According to LAK on r2SCAN geometries, an O atom (bonded to 2 In and 3 Zn at 2.00 to 2.49 Å) in amorphous InZnO_x (In/Zn = 1/2) (no defects, quench #3) (remark: such values missed their lab check; a learned potential made the glass) has a ¹⁷O NMR quadrupolar coupling parameter C_Q of 2.97 MHz.
At the r2SCAN level, Zr on Y's site next to a vacancy of Y in cubic Y2O3 (Ia-3) (charge -2, on the Y site with 6 O at 2.28 Å and the Y site with 6 O at 2.25 to 2.33 Å) (remark: such values missed their lab check) shows an initial-state ΔBE(O 1s) vs. defect-free crystal (single atom at r = 1.5 Å from defect center) of -0.72 eV, an initial-state ΔBE(O 1s) vs. defect-free crystal (single atom at r = 1.6 Å from defect center) of -0.56 eV, an initial-state ΔBE(O 1s) vs. defect-free crystal (single atom at r = 2.9 Å from defect center) of -0.20 eV, an initial-state O 1s core-level binding-energy shift relative to the perfect crystal (single atom 3.0 Å from the defect center, lower value of the 2 inequivalent sites at that distance) of -1.21 eV, an initial-state O 1s core-level binding energy shift relative to the pristine crystal for an atom 3.0 Å from the defect center (higher value of 2 inequivalent site types at that distance) of -0.34 eV and an initial-state O 1s core-level binding-energy shift relative to the perfect crystal (single atom 3.3 Å from the defect center, lower value of the 2 inequivalent sites at that distance) of -1.21 eV.
According to rev-vdW-DF2, the band of the rock of CH3 bonded to Si (the higher in wavenumber of 2 such; 2 modes per cell) at the reacting site after the step N-H* + SiMe2(NMe2)2 → N-SiMe2(NMe2)* + HNMe2 on (0001) surface of β-Si3N4 bearing 6.0 NH2 and 6.0 NH per square nanometer (supercell cross-section 1.5 nm²) (remark: not checked against measurements; the product may have lower forms) has an infrared intensity per cell for polarization perpendicular to the surface of 6.3 km/mol.
According to ωB97X-D3(BJ), the reactant complex of the gas-phase oxidative addition Ir(EtCp)(CO) + HCl → IrH(EtCp)Cl(CO) (on the triplet surface) has a relative entropy at 298 K and 1 bar (vs. separated reactants) of -124.1 J/(mol K), a sum of Hirshfeld charges on the atoms of the first reactant of 0.10 e and a sum of atomic spin populations over the first reactant of 1.82.
According to transition-state theory on HSE06-D3(BJ)//r2SCAN+rVV10 with a ωB97M-V cluster correction, the etch step (*GeH)(*Si)2Si(OH) + HCl(g) → (*GeH)(*Si)2SiCl + H2O(g) (HCl replacing OH) on OH/H-terminated Si0.5Ge0.5(100) (OH on Si and H on Ge in each dimer, alternating sides of the row) (initial coordination shell of Si: O at 1.66 Å, two Si at 2.35 and 2.36 Å, Ge at 2.47 Å, rupture of the 1.66 Å bond, supercell area 1.22 nm²) (remark: r2SCAN+rVV10 missed its lab check on barriers; one random arrangement of the alloy) has a log10 of the reaction rate per free site in s⁻¹ from the gas phase at 1 Torr and 25 °C of -6.2, a log10 of the reaction rate per free site in s⁻¹ from the gas phase at 1 Torr and 250 °C of -2.6, a log10 of the reaction rate per free site in s⁻¹ from the gas phase at 1 Torr and 600 °C of -0.5, a log10 of the rate constant in s⁻¹ for passage from the adsorbed state through the TS at 25 °C of -2.7, a log10 of the rate constant in s⁻¹ for passage from the adsorbed state through the TS at 250 °C of 3.6 and a log10 of the rate constant in s⁻¹ for passage from the adsorbed state through the TS at 600 °C of 7.0.
According to r2SCAN+rVV10 with PBEsol's Born charges and ε∞, (Na, Ta) co-substituted perovskite SrTiO3 (1 Na on Sr sites and 1 Ta on Ti sites per 8 formula units) (one SQS model, zero stress, Cm phase, pseudocubic setting a ≤ b ≤ c, monodomain state at 0 K, mechanically clamped) (remark: this method missed its lab check; a very soft mode makes the permittivity uncertain along one axis; the cell is polar, so this may be a frozen ferroelectric's response; omits the quantum motion that keeps real SrTiO3 non-polar) has an average static dielectric constant of 126, an a-axis static dielectric constant of 117, a static κ along the b axis of 131 and a total (ionic + electronic) dielectric constant in the c direction of 131.
According to optB88-vdW//rev-vdW-DF2, adsorbed CH on θ-CuAl2(101) with mixed Al/Cu termination (remark: the same calculation in rev-vdW-DF2 missed its lab check) has a formation energy relative to CH4(g) and H2(g) of 1.58 eV.
According to r2SCAN+rVV10, a wurtzite Al0.67Sc0.33N(0001) film sandwiched between two Mo(110) electrodes under short-circuit boundary conditions (8 cation planes thick, ordered alloy with zigzag chains of the rarer cation, bcc Mo strained to fit the film, abrupt single-domain model, with Ru in place of the metal of the electrode's first plane at its top interface, polarized toward the top interface, at the interface that the polarization points toward) (remark: not checked against measurements; an electrode reconstructed) has a density of atomic contacts across the interface between film-side Sc and electrode-side Ru of 21.7 per nm², a shortest Sc(film)–Ru(electrode) distance of 2.52 Å, an average Sc–Ru contact length (Sc in the film, Ru in the electrode) of 3.44 Å, a density of atomic contacts across the interface between film-side Al and electrode-side Ru of 21.7 per nm², a shortest Al(film)–Ru(electrode) distance of 2.65 Å and an average Al–Ru contact length (Al in the film, Ru in the electrode) of 2.77 Å.
According to RPBE, a Si DB backed by three Si atoms near the Si(001)/HfO2 interface (0.7 Å into the Si from interface 2, the lower (001) face of Si against HfO2, total charge 0, reaction: Si-H + NH3 → Si-NH2 + H2) (remark: one path at one site in one model; an end point may not be fully relaxed; more than one step, with one saddle converged; not checked against measurements) has an E_TS − E_IS of 1.05 eV.
At the ωB97M-V//ωB97X-D3(BJ) level, the gas-phase formation of BCl2SCH3 and HCl from BCl3 and CH3SH by protonolysis shows a ΔH_rxn at 298 K of -3.3 kJ/mol, a Δ_rG(100 °C, 1 bar) of 0.9 kJ/mol, a Δ_rG(200 °C, 1 bar) of 2.1 kJ/mol, a Δ_rG(300 °C, 1 bar) of 3.1 kJ/mol and a Δ_rG(400 °C, 1 bar) of 4.1 kJ/mol.
At the finite-field PBEsol level, those unreacted O-H bonds that were held in place (4 per cell) around the step O-H* + Si(nPr)Cl3 → O-Si(nPr)Cl2* + HCl on amorphous SiO2 with 4.1 OH per nm² (1.5 nm² cell) (remark: not checked against measurements; one small patch, and a learned potential made the glass; each bond is taken as a local mode) shows a total IR int. of their str. modes (before step, out-of-plane E-field) of 33 km/mol.
According to PBEsol on r2SCAN geometries, one impact of a neutral 50 eV Kr atom on bare Si(100), with buckled dimers (p(2×2)) (incident along the normal, on a line that passes 1.79 Å from Si at the top and 0.84 Å from Si 1.4 Å below the top, slab at 0 K) (remark: not checked against measurements; a longer run might end differently; not converged with the k-mesh; one trajectory, not a mean) has a residual energy change ΔE (relaxed slab and departed species at rest minus unperturbed slab and free projectile) of 6.82 eV.
At the LAK on r2SCAN geometries level, an O atom (bonded to 4 Zn; 3.81 Å from the defect) at an O vacancy holding two H (charge 0; as two H on metals; the missing O was bonded to 1 In and 3 Zn; nearest metals In at 2.0 Å, Zn at 2.1 Å, Zn at 2.1 Å, Zn at 2.3 Å and In at 3.3 Å) in amorphous InZnO_x (In/Zn = 1/3) (remark: such values missed their lab check; a learned potential made the glass) shows a ¹⁷O NMR quadrupolar coupling parameter C_Q of 1.54 MHz.
According to r2SCAN, a Ge vacancy near the interface between SiO2 and relaxed Si0.25Ge0.75(001) (9.0 Å into Si0.25Ge0.75 from interface no. 2, site having 3 Ge and 1 Si atoms as bonding partners) (remark: one site in one model; a nearby site is lower; a lower state of another sort isn't counted; the same calculation in HSE06 missed its lab check) has a thermodynamic charge-state transition energy (0/-1) from the valence band top of Si0.25Ge0.75 of 0.01 eV.
According to RPBE//rev-vdW-DF2, SiH3SiH2SiH2* on (CH3)3CN-precovered Si-terminated t-MoSi2(112) (2.4 (CH3)3CN per nm²) (cell cross-section 1.65 nm^2) (remark: the same calculation in rev-vdW-DF2 missed its lab check on clean surfaces; the clean surface's cell may differ in width) has an adsorption energy difference from the bare surface (positive if weaker) of 0.90 eV.
According to LC-ωPBE-D3(BJ)/SMD//B3LYP-D4, the reaction of the OH⁻ anion with AlCl2(H2O)–NH2 (model compound for AlN) that cleaves the Al–N linkage in water (3 additional explicit water molecules, 1 M etchant, hydrolysis) (remark: this method missed its lab check; the metal has fewer neighbors than in many solids, so may react far more easily than its film; the metal may hold too few waters; ωB97M-V's barriers on metals are below measured ones) has a ΔG‡ at 25 °C (maximum rise in G from the reactants or any prior minimum) of 32.5 kJ/mol and a decadic logarithm of the Eyring–Polanyi rate per bond in s⁻¹ at 25 °C with etchant at 1 mol dm⁻³ of 7.1.
At the optB88-vdW//rev-vdW-DF2 level, the reaction Ru(dmbd)(CO)3* → Ru(dmbd)(CO)2* + CO* on Ru(10-15) precovered with 1.2 dmbd per nm² (1.69 nm² cell, dmbd: 2,3-dimethylbutadiene) (remark: the same calculation in rev-vdW-DF2 missed its lab check on clean surfaces' barriers; only an estimate, as no saddle converged) shows a transition-state level on the energy profile, with the gas-phase reactant as zero of -3.96 eV.
According to r2SCAN, an O atom (bonded to 1 In and 3 Zn; 3.13 Å from the defect) at an O vacancy (charge 0; the missing O was bonded to 1 In and 3 Zn; nearest metals Zn at 1.9 Å, In at 2.2 Å, Zn at 2.3 Å, Zn at 2.3 Å and In at 3.3 Å) in amorphous In-Zn oxide (In:Zn = 2:1) (remark: such values missed their lab check; a learned potential made the glass; includes a lasting rearrangement of the glass) has a ¹⁷O NMR quadrupolar coupling parameter C_Q of 2.68 MHz and an EFG asymmetry parameter η of 0.31.
At the HSE06 level, F on S's site in galena (PbS) (Fm-3m) shows a closest fluorine–lead distance, charge state +1 of 2.57 Å and a F dopant offset from the lattice site at q = +1 of 0.72 Å.
According to r2SCAN+rVV10, one H2O molecule in hydrogenated amorphous silicon carbonitride (a-SiCN:H, 21 at.% H, Si46N32C26H28 cell) (at one cell's bottleneck, in a ring of 8 Si, 4 C and 4 N atoms, centred 1.68 Å from the nearest atom of the undisturbed glass, closest contact H to N 1.52 Å, at the transition state) (remark: the glass is a bond-switching model; for the intact gas, which may also react with the glass) has a guest harm. vib. freq. (7th highest, glass fixed) of 230 cm^-1 and a guest harm. vib. freq. (8th highest, glass fixed) of 170 cm^-1.
At the r2SCAN ΔSCF on HSE06 geometries level, an O atom (bonded to 2 Si at 1.61 Å with an angle of 128°; 2.3 Å from the defect's centre; 0.1 Å into the amorphous SiO2 from the interface) at a regular Si-Si bond with added Cl (charge 0; spin moment 1 μB; 1.0 Å into the Si from the interface) in a stack of SiO2 on Si(001) (model 2) (remark: atoms' shifts narrowly missed their lab check; one small model of the interface; the mean of any spin-split line; the named bond stays whole, and another breaks) shows an O 1s core-level shift relative to the same atom in the defect-free structure of 0.20 eV.
At the PBEsol ΔSCF on r2SCAN+rVV10 geometries level, an F atom (in C4F3; bonded to C; one of 3 alike) of reacted hexafluorobutadiene (split into 3 × F (on W) and C4F3 (on W)) on pristine tungsten (110) substrate (surface coverage 0.88 nm⁻²) (remark: not checked against measurements; other products may be lower) shows a ΔE_B(F 1s) + Φ(adsorbate-free surface), relative to the average over 6 F bonded to C in gaseous C4F6 of -3.85 eV.
According to rev-vdW-DF2, an ordered monolayer of C6H6O (R-OH → RO* + ½ H2, R = phenyl) on clean TiN(100) surface (4.48 × 10¹⁴ molecules/cm², 2 per cell) (remark: not checked against measurements) has a monolayer formation energy per molecule from the uncoated substrate and the vapor (negative values favorable) of -1.58 eV, an area-normalised energy of reaction between the uncoated substrate and the vapour (negative when exothermic) of -7.1 eV/nm² and a substrate work function before coating of 3.18 eV.
According to r2SCAN, an In atom (bonded to 5 O; 3.29 Å from the defect) at an O vacancy holding one H (charge +1; as H on metal; the missing O was bonded to 2 Ga; nearest metals Ga at 1.8 Å, Ga at 2.0 Å, Ga at 2.7 Å, In at 3.3 Å and In at 3.6 Å) in amorphous In-Ga oxide (In:Ga = 1:2) (remark: not checked against measurements; a learned potential made the glass; without the cell's charged background, about 0.2 eV higher per unit of positive charge; with the core hole its sign may differ) has an initial-state ΔBE(In 1s) vs. the In mean in the defect-free film of 0.41 eV and an In 1s binding energy shift without final-state effects, relative to the same atom in the absence of the defect of -0.01 eV.